With r2SCAN meta-GGA, we obtain for α-CaAlF5 (C2/c) (at 300 K) a median free path (heat carriers) of 7.0 nm, a median speed (heat carriers) of 3.7 km/s and a median lifetime (heat carriers) of 2.1 ps.